Simulation summary

We ran hybrid DFT (HSE06) on interstitial oxygen near the interface between amorphous HfO2 and the underlying amorphous InGa3Zn2O8 (0.4 Å into the amorphous InGa3Zn2O8 from interface 2, bonded to 1 Ga + 1 Hf + 1 O at charge 0, bonded to 1 Ga + 2 Hf + 1 Zn at charge -2) (remark: one site in one model; a metastable level; the glass itself may hold the carrier; this method missed its lab check) and found that its (0/-1) charge transition level above the a-InGa3Zn2O8 VBM is 2.27 eV, its CTL (0/-1) depth below the a-InGa3Zn2O8 CBM is 0.59 eV, its (0/-1) charge transition level above the a-HfO2 VBM is 2.19 eV and its CTL (0/-1) depth below the a-HfO2 CBM is 3.36 eV.